Computed values

RPBE//r2SCAN+rVV10 predicts that an inhibitor layer of p-toluidine (bound by toluidine → C7H8N* + ½ H2) on bare TiN(100) slab (lateral cell area: 1.78 nm²) (remark: r2SCAN+rVV10 missed its lab check on layers' densities and losses) has a saturation packing density, limited by available sites or by a loss of over 0.8 eV in energy gain relative to the first molecule of 4.5 molecules per nm².
r2SCAN+rVV10 predicts that an inhibitor layer of aniline (bound by aniline → C6H6N* + ½ H2) on bare cubic TaN(100), distorted (1.54 nm² cell) (remark: this method missed its lab check on layers' densities and losses; its electronic state is in doubt) has a saturation packing density, limited by available sites or by a loss of over 1.3 eV in energy gain relative to the first molecule of 3.9 molecules per nm².
r2SCAN+rVV10 predicts that an inhibitor layer of butanethiol (bound by BuSH → C4H9S* + ½ H2) on clean W(110) surface (lateral cell area: 1.48 nm²) (remark: this method missed its lab check on layers' densities and losses) has a saturation packing density, limited by available sites or by a loss of over 2.0 eV in energy gain relative to the first molecule of 6.1 molecules per nm².
ωB97M-V//r2SCAN+rVV10 gives an inhibitor layer of butanethiol (bound by BuSH + OH* → C4H9S* + H2O) on GaN(0001), with OH on three in four of the top Ga atoms and H2O on the rest (1.05 nm² cell) (remark: r2SCAN+rVV10 missed its lab check on layers' densities and losses; another form might fill its gaps; the slab has a lower form; this layer may not form) a saturation packing density, limited by available sites or by a loss of over 0.6 eV in energy gain relative to the first molecule of 2.9 molecules per nm².
optB88-vdW//r2SCAN+rVV10 gives an inhibitor layer of butanethiol (bound by BuSH → C4H9S* + ½ H2) on Ru(0001), with a full layer of H in fcc hollows (1.57 nm² cell) (remark: r2SCAN+rVV10 missed its lab check on layers' densities and losses; the full layer is unfavourable at 200 °C and 100 Pa; this layer may not form) a saturation packing density, limited by available sites or by a loss of over 0.5 eV in energy gain relative to the first molecule of 5.1 molecules per nm².